Computed values

We ran r2SCAN+rVV10 on one Cl2 molecule in FSG (SiOF) with 7 at.% F (modeled as Si₃₆F₈O₆₈) (at one cell's lowest site, centred 3.38 Å from the nearest atom of the undisturbed glass, closest contact Cl to F 2.82 Å, at rest) (remark: the glass is a bond-switching model) and found that its largest harmonic wavenumber of the guest species with the host immobilized is 550 cm^-1, its 2nd highest harmonic eigenfrequency of the guest with the glass immobilised is 70 cm^-1, its 3rd highest harmonic frequency of the guest (host atoms fixed) is 60 cm^-1, its 4th highest harmonic normal-mode frequency of the gas species with the glass network fixed is 50 cm^-1, its 5th highest harmonic normal-mode frequency of the gas species with the glass network fixed is 40 cm^-1 and its 6th highest harmonic normal-mode frequency of the gas species with the glass network fixed is 30 cm^-1.
We ran HSE06 on primitive tetragonal Rh₄YB₄ (r2SCAN structure) and found that its areal ballistic conductance for transport normal to the (001) plane is 0.424 ×10¹⁵ S/m², its areal ballistic conductance for transport normal to the (100) plane is 0.560 ×10¹⁵ S/m², its areal ballistic conductance for transport normal to the (110) plane is 0.536 ×10¹⁵ S/m², its areal ballistic conductance for transport normal to the (101) plane is 0.554 ×10¹⁵ S/m² and its areal ballistic conductance for transport normal to the (111) plane is 0.550 ×10¹⁵ S/m².
We ran HSE06 on r2SCAN geometries on an O atom (bonded to 4 In; 2.58 Å from the defect) at an O vacancy (charge 0; the missing O was bonded to 3 In and 1 Zn; nearest metals Zn at 1.9 Å, In at 2.1 Å, In at 2.2 Å, In at 2.7 Å and Zn at 3.3 Å) in amorphous indium-zinc oxide (1:1 In:Zn) (remark: such values missed their lab check; a learned potential made the glass; the structure isn't a minimum in HSE06; it may ionize in a larger cell) and found that its ¹⁷O quadrupolar coupling constant C_Q is 3.34 MHz.
When CH₂CCHCCH on Al/Ni-terminated NiAl(110) is calculated with detailed balance with unit sticking on rev-vdW-DF2 (remark: this method missed its lab check on binding energies), the log₁₀ of the desorption rate coefficient in s⁻¹ at 200 °C is -11.2, the log₁₀ of the desorption rate coefficient in s⁻¹ at 300 °C is -5.7 and the log₁₀ of the desorption rate coefficient in s⁻¹ at 400 °C is -1.9.
We ran scalar-relativistic Hartree-Fock on an isolated pair of neutral Re and Pb atoms (lowest electronic state found, relative to the separate atoms) (remark: not checked against measurements) and found that its V(r = 1 Å) is 361.4 eV and its V(r = 1.1 Å) is 233.8 eV.
We ran r2SCAN on a Ga atom (neighbours O at 1.84, 1.86 and 1.91 Å; nearest metal Zn at 2.70 Å; 1.58 Å from the defect) with the most spin in its sphere at an O vacancy (charge +1; the missing O was bonded to 2 Ga and 3 Zn; nearest metals Ga at 1.6 Å, Zn at 2.3 Å, Zn at 2.4 Å, Ga at 2.4 Å and Zn at 2.4 Å) in reduced-density amorphous InGaZnO₄ (ρ = 5.53 g cm⁻³) (remark: a learned potential made the glass; this form is never the stable one in HSE06) and found that its s contribution to the local spin moment in the PAW sphere is 0.083 electrons, its p component of the local spin magnetization in the PAW sphere is 0.079 electrons and its d spin density integrated over the atom's PAW sphere is 0.015 electrons.
We ran LDA on a coherent rutile TiO₂/HfO₂ multilayer with periodic (110) stacking (1 and 3 cation planes in turn, stress-free, space group Pm, the ideal rutile cell's axes a ≤ b) (remark: not checked against measurements) and found that its unit-cell edge length a is 4.749 Å, its cell length b is 4.749 Å, its c lattice parameter is 3.146 Å, its V/Z is 35.46 Å³ and its max(abs(α − 90°), abs(β − 90°), abs(γ − 90°)) is 0.7 deg.
When an inhibitor layer of trimethoxy(propyl)silane (bound by Si(nPr)(OMe)3 + H* → SiC5H13O2* + CH4O) on non-crystalline SiO₂ with 4.1 surface OH groups per square nanometer (1.45 nm² cell, 0.7 molecules per nm²) is calculated with r2SCAN+rVV10 (remark: one patch of a glass that a learned potential made; the slab has a lower form; this layer may not form), the energy of the highest occupied electronic state of the slab with respect to the vacuum level is -7.42 eV and the slab CBM vs. vacuum is -1.93 eV.
We ran RPBE//rev-vdW-DF2 on cyclo-CH₂CH₂CH₂CH₂CH₂_ads at the W(110) surface (remark: the same calculation in rev-vdW-DF2 missed its lab check) and found that its surface binding energy of the adsorbate, Eb (negative if bound) is 0.31 eV and its ΔEf [CH₄(g)/H₂(g) reference] is 4.42 eV.
When the Σ35 (513)[11-2] symmetric tilt grain boundary in fcc Al is calculated with r2SCAN (remark: not checked against measurements), the separation work with plain, relaxed crystal surfaces as the final state is 1.67 J/m² and the single-crystal cleavage work parallel to the boundary planes is 2.25 J/m².
We ran harmonic transition-state theory on RPBE//rev-vdW-DF2 on CH₃CH(CH₃)NCH₂(ads) → CH₃CH(CH₃)NCH(ads) + H(ads) on the Ni(111) surface and found that its log10(kf/s⁻¹) at 200 °C is 11.3, its log10(kf/s⁻¹) at 300 °C is 11.6, its log10(kf/s⁻¹) at 400 °C is 11.9, its log10 of the backward rate constant in site⁻¹ s⁻¹ at 300 °C and unit coverages is 7.0 and its log₁₀ of the surface reaction probability per collision from the gas phase at 300 °C is -5.8.
When an H atom (of a hydroxyl; nearest O at 0.994 and 1.68 Å; its O has In at 2.18 Å (which has 6 O), In at 2.23 Å (6 O), In at 2.30 Å (5 O)) at interstitial H (charge -1; as a hydroxyl; nearest metals In at 2.7 Å, In at 2.7 Å, In at 2.7 Å, In at 2.8 Å and In at 2.9 Å) in amorphous In-Ga oxide (In:Ga = 3:1) is calculated with LAK on r2SCAN geometries (remark: such values missed their lab check, which had only other elements; a learned potential made the glass; it may ionize in a larger cell; metals trap two of the electrons, and in HSE06 such forms are almost never as stable as charge +1), the nuclear quadrupole coupling constant C_Q of ²H is 0.202 MHz and the EFG tensor asymmetry is 0.04.
When a short-circuited WN(0001)/ZrO₂(111)/WN(0001) capacitor with a polar Pca2_1 film and N-terminated electrodes (6 cation planes thick, NiAs-type WN strained to fit the film, abrupt single-domain model, polarization counted from cubic fluorite) is calculated with RPBE on r2SCAN+rVV10 geometries (remark: not checked against measurements; an electrode reconstructed), the normal component of the electric field within the film (negative if directed against the polarisation) is -5.7 MV/cm.
When the reaction Mo(N(CH3)2)3(NH2)* → Mo(N(CH3)2)2(NH2)* + N(CH3)2* on Mo/N-terminated β-Mo2N(001) is calculated with rev-vdW-DF2 (remark: the barrier may be too low, as DFT didn't follow the whole path), the Mo-N separation at the saddle point for the dissociating bond is 2.94 Å, the magnitude of the TS imaginary frequency with the slab atoms held fixed is 32 cm^-1, the net Bader charge of the adsorbate at the transition state is -1.08 e and the ZPE difference between transition state and initial state is -0.03 eV.
When polar orthorhombic (space group No. 29, Pca2_1) ZrO₂ containing V on 12.5% of cation sites and compensating cation-site vacancies on 3.12% of cation sites (stress-free, one quasi-random Zr27V4O64 cell, lowest unconstrained path found for polarization reversal in 32 formula units) is calculated with PBEsol (remark: not checked against measurements), the activation barrier for ferroelectric switching is 29.6 meV per formula unit.
We ran r2SCAN on migration of the Sb interstitial in wurtzite aluminum nitride (space group P6₃mc) (path: the lowest for long-range travel within one plane, charge -1) (remark: depends on the cell's size; a rival form or path lies close; not checked against measurements) and found that its activation energy for migration under hydrostatic strain, volume change -1.5% is 2.468 eV, its activation energy for migration under hydrostatic strain, volume change +1.5% is 2.372 eV, its migration barrier Em (ε_biaxial = -2%, (001) plane) is 1.803 eV, its migration barrier Em (ε_biaxial = +2%, (001) plane) is 2.805 eV, its lowest migration barrier over all orientations with uniaxial stress along [100] giving -1% strain is 2.345 eV and its lowest migration barrier over all orientations with uniaxial stress along [100] giving +1% strain is 2.559 eV.
When an O atom (bonded to 4 In; 2.56 Å from the defect) at an O vacancy (charge +2; the missing O was bonded to 4 In; nearest metals In at 2.2 Å, In at 2.5 Å, In at 2.6 Å, In at 2.6 Å and In at 3.7 Å) in amorphous In-Ga-Zn-O (In:Ga:Zn = 10:1:1) is calculated with r2SCAN (remark: such values missed their lab check; a learned potential made the glass), the ¹⁷O quadrupolar coupling constant C_Q is -2.63 MHz and the EFG tensor asymmetry is 0.53.
When the reaction Si-CH3 + HF → Si-F + CH4 of one molecule with one Si-CH3 bond in porous organosilicate glass (SiCOH) with two methyl groups to three Si (modelled as Si27C18O45H54) (at one 1.84 Å bond picked as typical, with the attacked Si bonded to 3 O and 1 C, and the leaving C to 3 H and 1 Si at angles of 110°, 111° and 112° to the bond) is calculated with PBE0-D3(BJ) on r2SCAN+rVV10 geometries (remark: the glass is a bond-switching model), the theoretical E_LUMO − E_HOMO at Γ for the starting cell without the molecule is 7.77 eV, the theoretical zone-center band gap of the supercell with the intact molecule next to the reaction site is 7.70 eV, the theoretical Eg(Γ) at the transition state is 7.72 eV and the theoretical product-state energy gap of the cell at the Gamma point is 7.83 eV.
We ran harmonic transition-state theory on optB88-vdW//rev-vdW-DF2 on the surface reaction SiF(ads) → F(ads) + Si(ads) on Rh(111) (remark: the same calculation in rev-vdW-DF2 missed its lab check on barriers) and found that its log10(kf/s⁻¹) at 200 °C is -7.0, its log10(kf/s⁻¹) at 300 °C is -3.5, its log10(kf/s⁻¹) at 400 °C is -1.1 and its log10 of the backward rate constant in site⁻¹ s⁻¹ at 300 °C and unit coverages is 11.5.
When an isolated neutral Zn–Ga atom pair (lowest electronic state found, spin-unrestricted) is calculated with scalar-relativistic r2SCAN, the number of spin-up minus spin-down electrons with the atoms 0.6 Å apart is 1, the number of spin-up minus spin-down electrons with the atoms 0.7 Å apart is 1, the number of spin-up minus spin-down electrons with the atoms 0.8 Å apart is 1, the number of spin-up minus spin-down electrons with the atoms 0.9 Å apart is 3, the number of spin-up minus spin-down electrons with the atoms 1 Å apart is 3 and the number of spin-up minus spin-down electrons with the atoms 1.1 Å apart is 3.
We ran r2SCAN-D4//ωB97X-D3(BJ) on the gas-phase electron–InH(OH₂) collision process yielding the In(OH₂)⁺ fragment ion, a neutral H atom and 2 free electrons (remark: not checked against measurements) and found that its thermodynamic threshold (T = 0 K) is 7.71 eV.
We ran a collision-limit estimate on r2SCAN-D4//PBE0-D3(BJ) on the gas-phase reaction Cu(hfac)2(NCMe) → Cu(hfac)2 + MeCN (NCMe: acetonitrile, hfac: hexafluoroacetylacetonato) (remark: not checked against measurements) and found that its log₁₀ of the upper-bound high-pressure-limit rate coefficient in s⁻¹ at 200 °C is 12.2.
We ran PBEsol ΔSCF on r2SCAN geometries on C on O's site next to a vacancy of O in HfZrO4 (space group Pc) (polar orthorhombic phase, Hf and Zr in alternate (001) planes, charge -2, on the O site with 2 Hf at 2.13 to 2.25 Å and 2 Zr at 2.13 to 2.26 Å and the O site with 2 Hf at 2.12 to 2.24 Å and 2 Zr at 2.15 to 2.26 Å, atom: C with 2 Zr at 2.09 to 2.10 Å, 2 Hf at 2.12 to 2.19 Å and 2 O at 2.65 to 2.70 Å, part of the defect) (remark: such values missed their lab check) and found that its C 1s XPS chemical shift vs. C on the O site (q = -2) is 0.09 eV.
When the Al-H pair (Al on Ru's site and interstitial H) in Ru (space group P63/mmc) (96-site supercell, 3.28 Å apart, sharing 3 host neighbours, H beside 6 Ru) is calculated with r2SCAN (remark: not checked against measurements), the E_bind (> 0 attractive, < 0 repulsive) is 0.063 eV.
When the dissociation of C₂H₃N₃ into H⁺ and C₂H₂N₃⁻ in aqueous solution (ligand, in any protonation state: 1,2,4-triazole) is calculated with ωB97M-V/C-PCM//B3LYP-D4 with no outer waters and a literature proton hydration energy (remark: the same calculation in ωB97M-V/SMD missed its lab check), the pKa (25 °C) is 13.1.
When HF on bare Ge(111)-(2×2) featuring adatoms and rest atoms (coverage 0.60 per nm², intact) is calculated with r2SCAN+rVV10 (remark: this method missed its lab check), the adsorption energy, negative when adsorption is favourable is -0.32 eV.
When the reaction O-H* + Mo(NtBu)2(NMe2)2 → O-Mo(NtBu)2(NMe2)* + HNMe2 (Mo(NtBu)2(NMe2)2 = bis(tert-butylimido)bis(dimethylamido)molybdenum) at a full inhibitor layer of (dimethylamino)trimethylsilane (bound by SiMe3(NMe2) + H* → SiC3H9* + C2H7N; 2.7 per nm²), less one molecule per cell, on non-crystalline Al₂O₃ with 7.2 surface OH groups per square nanometer (1.11 nm² cell, gas at 10 Pa) is calculated with transition-state theory on r2SCAN+rVV10 (remark: not checked against measurements; from a constrained structure, not a true saddle; one patch of a glass that a learned potential made; the slab has a lower form; the true top may be higher; with estimated vibrations), the log10 of the reaction probability at 250 °C is -7.0.
When the etch step (*Si)Si(OH)3 + H2O2(g) → *Si(OH) + Si(OH)4(g) (H2O2 breaking the last Si-Si back bond; once the site has reacted with 2 H2O) on Si(100)-(2×1), with one H on each dimer atom (1.18 nm² cell) is calculated with transition-state theory on rev-vdW-DF2//r2SCAN+rVV10 (remark: r2SCAN+rVV10 missed its lab check on barriers; a lower path may exist), the log10 r (r in s⁻¹ per free site) from the gas phase at 1 Torr, 25 °C is -4.3, the log10 r (r in s⁻¹ per free site) from the gas phase at 1 Torr, 250 °C is -2.0, the log10 r (r in s⁻¹ per free site) from the gas phase at 1 Torr, 600 °C is -0.7, the log10 k (k in s⁻¹) at 25 °C, starting from the adsorbed state is -0.2, the log10 k (k in s⁻¹) at 250 °C, starting from the adsorbed state is 4.9 and the log10 k (k in s⁻¹) at 600 °C, starting from the adsorbed state is 7.6.
We ran r2SCAN on Cu on Zn's site at the intrinsic stacking fault on (111) in ZnTe (space group F-43m) (charge -1) and found that its QTAIM charge of Cu in the site adjacent to the fault plane is 0.23 e, its nearest-neighbour distance of Cu at the site closest to the fault plane is 2.582 Å, its Bader charge of Cu far from the fault is 0.22 e and its nearest-neighbor distance of Cu far from the fault is 2.576 Å.
When gaseous MoCl2(OH)⁻ (quintet, anion of: dichloro(hydroxo)molybdenum) is calculated with ωB97X-D3(BJ), the stockholder (Hirshfeld) charge on Mo is 0.28 e, the lowest net atomic charge on Cl from Hirshfeld population analysis is -0.47 e, the max. Hirshfeld charge on one Cl atom is -0.45 e, the sum of Hirshfeld atomic charges over the OH ligand is -0.36 e, the spin population (Hirshfeld) of the molybdenum atom is 3.60 and the minimum Hirshfeld spin population on any Cl atom is 0.12.
When Siᵢ in zinc-blende ZnSe is calculated with r2SCAN, the closest silicon–zinc distance, charge state +1 is 2.36 Å, the closest silicon–selenium distance, charge state 0 is 2.17 Å and the closest silicon–zinc distance, charge state -1 is 2.25 Å.
When aqueous Si-O scission with HF₂⁻ as the etching species (Si(OSiH₃)₂(OH)-OSiH₃ cluster for SiO₂) (3 further explicit waters, etchant at 1 mol/L, associative path) is calculated with ωB97M-V/SMD//B3LYP-D4 (remark: this method missed its lab check), the in vacuo electronic energy contribution to the free energy of activation at 25 °C is -105.0 kJ/mol, the continuum solvation contribution to ΔG‡ at 25 °C is 76.0 kJ/mol, the ZPE contribution to ΔG‡ at 25 °C is 12.4 kJ/mol, the thermal enthalpy term ΔH‡_therm of the Gibbs energy of activation at 25 °C is -4.2 kJ/mol and the −TΔS‡ at 25 °C is 65.4 kJ/mol.